We ran GGA-PBE on ordered Ta₀.₃₇₅Nb₀.₆₂₅N (space group Imm2) (-2.4% uniaxial strain parallel to [001]) and found that its longest Nb–X distance (X = first-shell neighbor) is 2.228 angstrom and its average Poisson strain is 0.598 %. When ordered Ta₂.₅Nb₀.₅VC₄ (space group P2/m) (+0.5% uniaxial strain parallel to [100]) is calculated with r²SCAN, the longest Nb–X distance (X = first-shell neighbor) is 2.219 angstrom and the average Poisson strain is -0.107 %. We ran GGA-PBEsol on ordered Ta₁.₅Nb₁.₅Sn (space group Pmm2) (-1% uniaxial strain parallel to [100]) and found that its longest Nb–X distance (X = first-shell neighbor) is 3.266 angstrom and its average Poisson strain is 0.278 %. We ran GGA-PBEsol on NbZr₂HfN₄ (space group Cmmm) ((001)-plane biaxial strain: +0.75%) and found that its longest Nb–X distance (X = first-shell neighbor) is 2.299 angstrom and its out-of-plane strain ε_⊥ for the (001) orientation is -0.517 %. When ordered Hf₀.₅Zr₀.₅NbO₄ (space group P2/m) (+3% uniaxial strain parallel to [010]) is calculated with GGA-PBE, the longest Nb–X distance (X = first-shell neighbor) is 2.207 angstrom and the average Poisson strain is -1.089 %. We ran GGA-PBE on Hf2ZrNbO8 (space group Pmm2) and found that its longest Nb–X distance (X = first-shell neighbor) is 2.047 angstrom. When Nb₃HfO₈ (space group Immm) ((001)-plane biaxial strain: -1.6%) is calculated with r²SCAN, the longest Nb–X distance (X = first-shell neighbor) is 2.141 angstrom and the out-of-plane strain ε_⊥ for the (001) orientation is 0.662 %. When Ti₂NbHfSi₄ (space group Pmmm) (P = 6 GPa) is calculated with r²SCAN, the longest Nb–X distance (X = first-shell neighbor) is 2.952 angstrom and the dilatation ΔV/V is -4.236 %. When NbHfN₂ (space group Imma) (P = 5 GPa) is calculated with GGA-PBEsol, the longest Nb–X distance (X = first-shell neighbor) is 2.225 angstrom and the dilatation ΔV/V is -1.539 %. When K₂SbNbO₆ (space group Pmm2) ((100)-plane biaxial strain: -3%) is calculated with GGA-PBEsol, the longest Nb–X distance (X = first-shell neighbor) is 2.013 angstrom and the out-of-plane strain ε_⊥ for the (100) orientation is 1.201 %. We ran r²SCAN on NbAlO₄ (space group Pbcn) and found that its longest Nb–X distance (X = first-shell neighbor) is 2.099 angstrom. We ran GGA-PBE on Nb₅O₁₂ (space group C2) ((100)-plane biaxial strain: +1.6%) and found that its longest Nb–X distance (X = first-shell neighbor) is 2.248 angstrom and its out-of-plane strain ε_⊥ for the (100) orientation is -1.376 %. When La2TaNbO8 (space group P2) (-0.5% uniaxial strain along [001]) is calculated with GGA-PBEsol, the longest Nb–X distance (X = first-shell neighbor) is 2.226 angstrom and the average Poisson strain is 0.174 %. We ran GGA-PBE on Mo₂WNb (space group Cmm2) (-3% uniaxial strain parallel to [100]) and found that its longest Nb–X distance (X = first-shell neighbor) is 3.277 angstrom and its average Poisson strain is 0.788 %. We ran GGA-PBEsol on NbTa₂N₃ (space group Imm2) (+3.6% uniaxial strain parallel to [001]) and found that its longest Nb–X distance (X = first-shell neighbor) is 2.275 angstrom and its average Poisson strain is -0.699 %. When W₃Nb (space group Cmmm) is calculated with GGA-PBEsol, the longest Nb–X distance (X = first-shell neighbor) is 2.795 angstrom. We ran GGA-PBEsol on Nb3TiO8 (space group P2/m) (-0.75% uniaxial strain along [001]) and found that its longest Nb–X distance (X = first-shell neighbor) is 2.060 angstrom and its average Poisson strain is 0.303 %. We ran PBE+D3(BJ) on Mo₂WNbS₈ (space group Imm2) ((010)-plane biaxial strain: -1.5%) and found that its longest Nb–X distance (X = first-shell neighbor) is 2.438 angstrom and its out-of-plane strain ε_⊥ for the (010) orientation is 0.409 %. When NbTi₂HfN₄ (space group Pmm2) (P = 4.5 GPa) is calculated with GGA-PBE, the longest Nb–X distance (X = first-shell neighbor) is 2.262 angstrom and the dilatation ΔV/V is -1.584 %. We ran GGA-PBEsol on NbTaO₅ (space group Pmn2₁) ((010)-plane biaxial strain: +1.5%) and found that its longest Nb–X distance (X = first-shell neighbor) is 2.268 angstrom and its out-of-plane strain ε_⊥ for the (010) orientation is -0.721 %. We ran PBE+D3(BJ) on ordered Ta₀.₅Nb₀.₅WS₄ (space group Pmm2) ((010)-plane biaxial strain: +1.5%) and found that its longest Nb–X distance (X = first-shell neighbor) is 2.480 angstrom and its out-of-plane strain ε_⊥ for the (010) orientation is -0.296 %. We ran r²SCAN on MoNbAs₄ (space group Cm) (+2.4% uniaxial strain parallel to [010]) and found that its longest Nb–X distance (X = first-shell neighbor) is 3.458 angstrom and its average Poisson strain is -0.626 %. We ran GGA-PBEsol on WNb₃O₈ (space group Immm) (P = 5 GPa) and found that its longest Nb–X distance (X = first-shell neighbor) is 2.064 angstrom and its dilatation ΔV/V is -1.798 %. We ran PBE+D3(BJ) on Sn₂MoNbS₈ (space group Pmm2) ((010)-plane biaxial strain: +0.75%) and found that its longest Nb–X distance (X = first-shell neighbor) is 2.477 angstrom and its out-of-plane strain ε_⊥ for the (010) orientation is -0.535 %.